First-principles data

Ti3TaCo4 (R-3m) by r²SCAN => elastic constant C11 287 GPa, elastic constant C12 125 GPa, elastic constant C13 119 GPa, elastic constant C33 293 GPa, elastic constant C44 78.7 GPa, elastic constant C14 -9.3 GPa
WBa4N4Cl2 (P2_1/m) by r2SCAN+rVV10 => elastic constant C11 93.7 GPa, elastic constant C12 24.4 GPa, elastic constant C13 24.2 GPa, elastic constant C22 99.1 GPa, elastic constant C23 12.2 GPa, elastic constant C33 45.4 GPa
AgCoF6 (silver cobalt fluoride) (P-1) by r2SCAN+U+rVV10 => elastic constant C11 73.7 GPa, elastic constant C12 15.7 GPa, elastic constant C13 36.1 GPa, elastic constant C22 48.4 GPa, elastic constant C23 28.2 GPa, elastic constant C33 79.3 GPa
CrCaP4O12 (C2/c) by r2SCAN+U => elastic constant C44 56.1 GPa, elastic constant C55 20.9 GPa, elastic constant C66 22.0 GPa, elastic constant C15 -6.8 GPa, elastic constant C25 -1.8 GPa, elastic constant C35 -2.4 GPa